Simulation summary

r2SCAN+rVV10 run on Cl6Cu2KTl [R-3, No. 148] finished: energy spacing of the two uppermost valence bands = 0.00 eV